scandium replacing aluminum paired with oxygen replacing nitrogen at the 180-degree domain wall on (21-30) in wurtzite AlN, IDB* wall with one kink per 2.5 unit cells, moving by kink propagation, q = +1, defect sites (0.333, 0.667, 0) and (0.667, 0.333, 0) in the non-polar parent cell, wall area per defect 82 Å²
functional: PBEsol on r2SCAN+rVV10 geometries
remark: not checked against measurements; uncorrected for its images' field, which can attract the wall
defect binding energy at the domain wall, where positive values favour binding: 0.234 eV
magnitude of the energy change of the defect from one domain to the other: 0.001 eV

Ga2O3 with an amorphous structure, O atom (bonded to 3 Ga; 2.90 Å from the defect) at an O vacancy (charge +2; the missing O was bonded to 4 Ga; nearest metals Ga at 1.9 Å, Ga at 2.1 Å, Ga at 2.4 Å, Ga at 2.6 Å and Ga at 3.1 Å)
functional: HSE06 on r2SCAN geometries
remark: such values missed their lab check; a learned potential made the glass
¹⁷O quadrupole coupling constant (C_Q): 5.02 MHz

overlayer of CH3C on Si-terminated C54-phase TiSi2(111), in-plane cell area 1.36 nm²
functional: r2SCAN+rVV10//rev-vdW-DF2
remark: not checked against measurements; the surface itself rearranges; at best metastable in rev-vdW-DF2
E_form per adsorbate (mean, 10.3 nm⁻², reference states CH4(g), H2(g)): 2.54 eV

amorphous SiO2 with 4.1 OH per nm², reaction O-H* + Ru(cymene)(chd) → O-Ru(chd)(cymene·H)* (Ru(cymene)(chd) = (1,3-cyclohexadiene)(p-cymene)ruthenium), 1.45 nm² cell
functional: HSE06-D3(BJ)//r2SCAN+rVV10
remark: r2SCAN+rVV10 missed its lab check on barriers; a lower path may exist; one patch of a glass that a learned potential made; the adsorbed and transition states count from slightly different forms of the surface; the reference surface relaxed to a lower form; the slab has a lower form
ETS − EIS, with the adsorbed state as initial state (IS): 1.72 eV

clean (0001) face of Al2O3 in the alpha phase, surface O atom (bonded to 5 Al; 2.1 Å below the adsorbate-free surface's top heavy atom) beside reacted trisilylamine (split into H8NSi3 (on Al and O) and H (on Al)), surface coverage 0.73 nm⁻²
functional: r2SCAN+rVV10
remark: other products may be lower
min. O-Al bond distance: 1.89 angstrom
largest bonded O–Al distance: 2.19 angstrom

L12 LuAl3 (Pm-3m, No. 221)
functional: HSE06
remark: not checked against measurements
total Fermi surface area, summed over both spins: 23.2 Å⁻²
average carrier speed at the Fermi level: 11.4 ×10⁵ m/s
electronic density of states at the Fermi energy, N(EF): 0.258 states/(eV atom)

ZrO2 with the monoclinic P21/c structure and dual cation substitution by Ca (6.25%) and W (6.25%), fully relaxed Zr28Ca2W2O64 supercell, one special quasi-random structure
functional: r2SCAN+rVV10
remark: not checked against measurements
smallest of the three pseudocubic lattice parameters: 5.129 angstrom
intermediate pseudo-cubic cell parameter: 5.238 angstrom
long-axis lattice parameter of the pseudocubic cell: 5.277 angstrom

phosphosilicate glass with one P to eight Si (modelled as Si32P4O74), reaction Si-O + H2 → Si-H + H-O of one molecule with one Si-O bond, at one 1.63 Å bond picked for a low transition state, with the attacked Si bonded to 4 O, and the leaving O to 2 Si at an angle of 132° to the bond
functional: r2SCAN+rVV10
remark: not checked against measurements; the glass is a bond-switching model
initial-state energy (molecule next to the bond) referenced to the free gas and the bare glass: -0.15 eV

thermal ALD of Al3Ta on Al-terminated Al3Ta(110) from Ta((CH3)3CN)(N(CH3)2)3, then AlI3, then H2, doses: 10 Pa for 2 s then 100 Pa for 10 s then 100 Pa for 10 s, with 5 s purges
functional: a mean-field microkinetic model on RPBE//rev-vdW-DF2 (worse than guessing on published processes)
remark: this model missed its lab check; growth from the precursor alone may be false; the model has no sink for the precursor's carbon, so any that stays limits growth; some by-products' volatility is assumed; saturation is unsure, as dense layers rebuild the surface; no growth of Al3Ta; that may be false, as this functional puts deposition too far uphill; not yet steady
net Al atom uptake per ALD cycle at 200 °C: -0.038 atoms/nm²
net Ta atom uptake per ALD cycle at 200 °C: 0.00 atoms/nm²
net Al atom uptake per ALD cycle at 300 °C: -0.12 atoms/nm²
net Ta atom uptake per ALD cycle at 300 °C: 0.00 atoms/nm²

an O vacancy in amorphous In-Ga-Zn oxide (In:Ga:Zn = 5:1:6), mean over sites, Fermi level at the conduction band minimum, against ½O2
functional: HSE06
remark: a learned potential made the glass; not checked against measurements
defect formation energy E^f[X^q] for q = +2: 2.74 eV

Al(Me-amd) adsorbed on Al/Sc-terminated Al3Sc(111), Me-amd: N,N'-dimethylacetamidinate
functional: r2SCAN+rVV10//rev-vdW-DF2
remark: the same calculation in rev-vdW-DF2 missed its lab check
formation energy w.r.t. Al(s) + CH4(g) + NH3(g) + H2(g): 3.32 eV

gaseous Al2(C7H13N2)2(Me)4 in the saturated vapor over solid Al2(C7H13N2)2(Me)4 (C7H13N2 has SMILES CC(C)[N-]C1=NCCC1), molecular crystal, space group P21/c, 2 formula units per primitive cell
functional: rev-vdW-DF2
remark: this method missed its lab check on differences between like compounds; melting and decomposition are ignored; this method overstates metal-organics' vapor pressures, on average over tenfold; this functional's sublimation energies depend on the pseudopotentials
mole fraction x at the 1 Torr vapor-pressure temperature: 0.00040

baddeleyite-type hafnium(IV) oxide, point defect Si_O, Wyckoff 4e, neighbour shell 3 × Hf + 1 × O, d_avg = 2.19 Å
functional: r2SCAN with HSE06 band edges
remark: an unsure finite-size correction; the host's gap may be too narrow
(+6/+4) defect level above the top of the valence band: 2.51 eV
(+6/+4) defect level below the bottom of the conduction band: 3.17 eV
(+4/+2) defect level above the top of the valence band: 3.24 eV
(+4/+2) defect level below the bottom of the conduction band: 2.44 eV

SiO2 on polar GaN surfaces, Si atom (bonded to 4 O at 1.58 to 1.78 Å; 2.7 Å from the defect's centre; 2.5 Å into the amorphous SiO2 from the interface at the Ga face (0001) of GaN) at a Ga dangling bond (backed by three N) with added H (charge +2; 1.1 Å into the amorphous SiO2 from the interface at the Ga face (0001) of GaN) in a stack
functional: r2SCAN ΔSCF on HSE06 geometries
remark: atoms' shifts narrowly missed their lab check; one small model of the interface; the passivant doesn't stay bonded at the defect; a bond of the stack has broken; the defect has rebonded away from its first site; the frozen core made Si's shifts 12% too large in test molecules
XPS binding-energy shift of Si 2p from the same atom's defect-free value: 1.89 eV

three-step thermal ALD of Ir on the Ir(111) surface (Ir(acac)(CO)2 → O2 → CH3OH), doses: 10 Pa for 2 s then 100 Pa for 10 s then 100 Pa for 10 s, with 5 s purges, acac: acetylacetonate
functional: a mean-field microkinetic model on r2SCAN+rVV10//rev-vdW-DF2 (worse than guessing on published processes)
remark: this model missed its lab check; the model has no sink for the precursor's carbon, so any that stays limits growth; self-limited growth
net Ir atom uptake per ALD cycle at 300 °C: 3.1 atoms/nm²

fluorite calcium difluoride, point defect Ga_Ca
functional: DD-RSH-CAM
remark: the host's gap may be too wide; this method missed its lab check
(+1/-1) defect level above the top of the valence band: 8.98 eV
(+1/-1) defect level below the bottom of the conduction band: 4.36 eV